Calculated properties

compound & symmetry & case & method & workfunction [eV] \\
\hline
monoclinic HfZr5N5 & C2/m & (1 0 0) facet, 14.5 Å thin film & hybrid DFT (HSE06) & 2.8 \\
trigonal HfTaGaC & P-3m1 & (11-20) facet, 7.9 Å thin film & HSE12s & 3.4 \\